DFT results

[ωB97M-V//ωB97X-D3(BJ)] gaseous Bi(SH)3, name: tris(sulfanyl)bismuth: S 3p character of the orbital vacated on vertical ionization = 82 %, Bi 6p character of the orbital vacated on vertical ionization = 11 %, Bi 6s character of the orbital vacated on vertical ionization = 6 %, rms radius of the hole orbital for vertical ionization = 2.4 Å